Simulation summary

With PBE+D3(BJ), we obtain for Na4Li2CdCl8 (space group I4/mmm) an average electron effective mass of 0.51 m0. With GGA-PBE, we obtain for ordered Sn0.5Si4.5C (space group No. 143) an average electron effective mass of 0.29 m0. With PBE+D3(BJ), we obtain for InGaAlP3 (space group No. 156) an average electron effective mass of 0.13 m0. Calculations on a two-dimensional crystal of SnZrS4 with GGA-PBEsol (remark: doubtful: the gap is so narrow that the bands may be inverted) yield an average electron effective mass of 0.36 m0. Calculations on Bi4S4ICl3 (space group No. 6) with r2SCAN+D3(BJ) yield an average electron effective mass of 0.46 m0. Calculations on ordered W0.5Mo0.5O3 (space group No. 6) with rev-vdW-DF2 (remark: doubtful) yield an average electron effective mass of 0.74 m0. Calculations on Cs4Li2InGaCl12 (space group No. 139) with GGA-PBEsol yield an average electron effective mass of 0.64 m0. With rev-vdW-DF2, we obtain for In2AlGaTe4 (space group No. 156) an average electron effective mass of 0.27 m0. Calculations on Bi4PO4Cl (space group C2/m) with GGA-PBE yield an average electron effective mass of 0.20 m0. With GGA-PBEsol, we obtain for Al4Sb3As (space group P-43m) an average electron effective mass of 0.17 m0. With DFT-LDA, we obtain for Cu3TaSeS3 (space group No. 160) an average electron effective mass of 1.13 m0. Calculations on lead(II) oxalate (PbC2O4) (space group No. 2) with DFT-LDA yield an average electron effective mass of 1.70 m0.